First-principles data

formation of TiCl* and an adsorbed chlorine atom from TiCl₂* on silicon-terminated C49-type TiSi₂(021) (Miller indices for a < c < b) / optB88-vdW//rev-vdW-DF2 (remark: this method puts whole depositions too far uphill) / reaction energy at infinite separation of the adsorbed species -0.30 eV
niobium nitride (NbN) (P6̄m2, #187), interstitial W diffusion / PBEsol on r²SCAN geometries (remark: not checked against measurements; a lower path may be missing) / diffusion barrier along [001] 2.20 eV / barrier to long-range 3D migration 2.73 eV / E_sol of W at the highest saddle point (μ_W = E_bulk) 14.56 eV
gas-phase dissociative ionization e⁻ + SiH2(OMe)2 → SiH2(OMe)⁺ + OCH3 + 2 e⁻ / CCSD(T)//ωB97X-D3(BJ) (remark: not checked against measurements) / thermochemical threshold at 0 K 12.08 eV
chlorinated (1̄11) facet of m-HfO₂ carrying 9.2 Cl per square nanometre, reaction Hf(en)* + 4 Cl* → Hf vacancy + HfCl4(en)(g) (en = ethylenediamine) at a top Hf atom (originally bonded to 4 O and 3 Cl), cell area 1.31 nm² / HSE06-D3(BJ)//r²SCAN+rVV10 (remark: not checked against measurements; includes the strain of a crowded layer; may include a rearrangement of the surface) / energy cost of releasing the etch product from the surface into the gas phase 2.04 eV
wurtzite AlN with B on 16.7% of the cation sites, (0001) film at +3% biaxial strain, one quasi-random Al40B8N48 cell, single domain / r2SCAN (remark: not checked against measurements) / piezoelectric constant e33 2.15 C/m² / piezoelectric constant e31 -0.18 C/m² / piezoelectric constant e15 0.06 C/m² / effective e31 of a clamped film -0.90 C/m²
4H-silicon carbide, pair made of a N-on-C substitution and a B-on-C substitution, energetically preferred configuration in each charge state / HSE06 (remark: not checked against measurements) / variation in defect formation energy with Fermi level at the top of the valence band, charge state +1, isotropic volume change of -1.5% 42 meV / variation in defect formation energy with Fermi level at the top of the valence band, charge state +1, isotropic volume change of +1.5% -42 meV / formation energy at -2% (001) biaxial strain relative to the unstrained crystal, charge state +1, Fermi level at the valence band maximum 94 meV / formation energy at +2% (001) biaxial strain relative to the unstrained crystal, charge state +1, Fermi level at the valence band maximum 40 meV / formation enthalpy change of the defect in charge state +1 with uniaxial loading along [100] to -1% strain, preferred orientation, Fermi energy at the valence-band edge 9 meV / formation enthalpy change of the defect in charge state +1 with uniaxial loading along [100] to +1% strain, preferred orientation, Fermi energy at the valence-band edge -16 meV
clean (100)-oriented TiN surface, surface N atom (bonded to 5 Ti, and to C of the adsorbate; 0.1 Å below the adsorbate-free surface's top heavy atom) beside intact adsorbed CO2, adsorbate coverage of 0.86 per nm² / PBEsol ΔSCF on r²SCAN+rVV10 geometries (remark: its lab check passed, but had no case like this) / EB(N 1s) (EF = 0, calibrated to one experimental line) 397.99 eV / EB(N 1s) − EB(substrate N 1s) 0.56 eV
Ir(acac)3 adsorbed on Ir(111) precovered with 1.9 acac per nm², 1.61 nm² cell, acac: acetylacetonate / RPBE//rev-vdW-DF2 (remark: the same calculation in rev-vdW-DF2 missed its lab check on clean surfaces) / binding energy to the surface (negative if bound) 0.84 eV
amorphous SiO₂ slab terminated by 4.1 F per nm², reaction RuO4 → RuO4* (with its Ru=O added across a bond of the surface's Si, which opens), 10 Pa gas pressure, 1.45 nm² cell / transition-state theory on rev-vdW-DF2//r²SCAN+rVV10 (remark: this method missed its lab check on sticking probabilities; a higher saddle may lie on the way; an unconfirmed saddle; one patch of a glass that a learned potential made; the product can fall back, so it assumes a further step that takes 1 s; the product is barely a minimum; the slab has a lower form; with estimated vibrations) / log10 of the net turnover frequency in s⁻¹ at 150 °C, neglecting competing reactions -20.8 / log10 of the net turnover frequency in s⁻¹ at 250 °C, neglecting competing reactions -19.2 / log10 of the net turnover frequency in s⁻¹ at 350 °C, neglecting competing reactions -18.2 / log10 of the net turnover frequency in s⁻¹ at 450 °C, neglecting competing reactions -17.3
amorphous C₉₆H₅₄ (a-C:H, [H] = 36 at.%), one CH4 molecule, lowest-energy solute site in one amorphous cell, centred 2.8 Å from the nearest atom of the solute-free host, minimum solute–host separation r(H–H) = 2.33 Å / rev-vdW-DF2 on r²SCAN+rVV10 geometries (remark: not checked against measurements; the glass is a bond-switching model) / E(host + dissolved gas) − E(host) − E(free gas) -0.43 eV
4-atom palladium cluster on the (110) surface of tungsten, lowest-energy non-flat-lying structure / r²SCAN+rVV10 / min. d(Pd–Pd), intracluster 2.60 Å / minimum distance to surface W atoms 2.54 Å / overall charge state of the cluster from Bader charge analysis -1.58 e / Hirshfeld net spin population N↑ − N↓ of the cluster 0.0 μ_B / metal–support adhesion energy of the whole cluster, with the free cluster held in its adsorbed shape (positive if bound) 11.50 eV
alpha-beryllium oxide, H-on-O substitution, 1E20 defects/cm3 of charge -1, H shifted off its lattice site (interstitial-like, adjacent vacancy), phonon scattering by carriers not included / r²SCAN + T-matrix and Boltzmann transport (remark: this method missed its lab check on dopants that give free carriers; the defect's scattering is probably a little low) / ⟨τph-def⁻¹⟩ at 3 THz (IFC perturbation only) 2.4 ns⁻¹ / ⟨τph-def⁻¹⟩ at 4 THz (IFC perturbation only) 11 ns⁻¹ / ⟨τph-def⁻¹⟩ at 6 THz (IFC perturbation only) 120 ns⁻¹ / ⟨τph-def⁻¹⟩ at 8 THz (IFC perturbation only) 200 ns⁻¹ / ⟨τph-def⁻¹⟩ at 12 THz (IFC perturbation only) 140 ns⁻¹ / ⟨τph-def⁻¹⟩ at 16 THz (IFC perturbation only) 150 ns⁻¹
OH⁻ attack on Si(OH)₂F-H in water leading to Si–H cleavage, with 3 extra explicit water molecules and 1 M etchant, via an associative route / PBE0-D3(BJ)/SMD//B3LYP-D4 (remark: this method missed its lab check; in ωB97M-V/SMD it lies below a neighboring minimum, so is no barrier from that side) / ΔG(TS3, H transfer) vs. separated reactants at 25 °C -8.0 kJ/mol
gas-phase dissociative electron attachment e⁻ + B(OEt)2 → B(OEt)⁻ (as loosely held pieces) + OEt / ωB97M-V//ωB97X-D3(BJ) (remark: not checked against measurements; a structure keeps a stray imaginary mode) / thermochemical threshold at 0 K 2.61 eV
Mg and Ge co-doped wurtzite GaN (4.17% and 4.17% of cation sites, respectively), zero stress, one Ga₄₄Mg₂Ge₂N₄₈ special quasirandom structure (SQS) / r2SCAN (remark: not checked against measurements) / ε11^S (static, ⊥ c) 9.60 / c-axis static dielectric constant, strain-clamped 10.61
adsorbate-free α-Al₂O₃(0001), etch step PF3(g) → F (on 1 Al) + PF2 (on 1 Al and 1 O) (PF3 breaking its P-F bond), in-plane cell area of 1.37 nm² / HSE06-D3(BJ)//r²SCAN+rVV10 (remark: not checked against measurements) / E_ads = E(surface + reactant) − E(surface) − E(reactant) -0.78 eV / reaction energy from separated reactants to product -1.91 eV